Nb2VAu9 [P-3m1] / r2SCAN (remark: doubtful: the cell and its end members may not have kept one structure) / mixing enthalpy with respect to Pm-3m VAu3 and Pm-3m NbAu3: -45.50 meV per atom